[DFT (r2SCAN)] ThOS (P4/nmm, no. 129): magnetic moment = 0.00 μB/atom
[DFT (r2SCAN)] yttrium rhodium germanide Y2RhGe (Amm2, no. 38): magnetic moment = 0.00 μB/atom
[DFT (r2SCAN)] manganese iron germanide Mn2FeGe (F-43m, no. 216): magnetic moment = 0.00 μB/atom
[DFT (r2SCAN)] Cu2Ga2TeSe3 (C2, no. 5): magnetic moment = 0.00 μB/atom
[r2SCAN+U] VSO4 (Cmcm, no. 63): magnetic moment = 0.00 μB/atom
[DFT (r2SCAN)] manganese tin fluoride MnSnF6 (R-3, no. 148): magnetic moment = 0.00 μB/atom
[DFT (r2SCAN)] cerium palladium silicide Ce3Pd5Si (Imma, no. 74) (remark: the magnetic order is undecided): magnetic moment = 0.11 μB/atom
[r2SCAN+rVV10] SrAu2SiSe4 (I222, no. 23): magnetic moment = 0.00 μB/atom
[r2SCANh] Ga2BP3O12 (P63/m): magnetic moment = 0.00 μB/atom
[r2SCAN+U] Mn3OF5 (C2/m): magnetic moment = 0.00 μB/atom
[DFT (r2SCAN)] magnesium mercury selenide Mg3Hg2Se5 (Imm2, no. 44): magnetic moment = 0.00 μB/atom
[r2SCAN+rVV10] HgPd2Te3 (P-3m1): magnetic moment = 0.00 μB/atom
[DFT (r2SCAN)] strontium niobium oxide Sr4Nb3O10 (Pbca, no. 61): magnetic moment = 0.00 μB/atom
[DFT (r2SCAN)] strontium nickel oxide SrNiO3 (Pm-3m, no. 221): magnetic moment = 0.24 μB/atom
[DFT (r2SCAN)] strontium hafnium selenide Sr6HfSe8 (Fm-3m, no. 225): magnetic moment = 0.00 μB/atom
[DFT (r2SCAN)] Ho2Pt (Pnma) (remark: 4f moments left out): magnetic moment = 0.00 μB/atom